Crystal & Space group & System & Method & Remark & Surface energy σ [J/m2] \\
\hline
Cd₂Hg₃S₃Se₂ & Imm2 & (010) slab, 4.2 Å thin film & PET-MAD-S 1.6 (machine-learned potential) & - & 0.25 \\
YPdAl & Pnma & (001) slab, 15.3 Å thin film & r²SCAN & - & 1.53 \\
Ga₂Al₃AsSb₄ & Cm & (010) slab, 4.3 Å thin film & PET-OMat-S (machine-learned potential) & - & 0.43 \\
SrRh₂Bi₂ & P2₁/m & (100) slab, 9.6 Å thin film & WC & doubtful: it includes the strain energy of another functional's geometry & 0.73 \\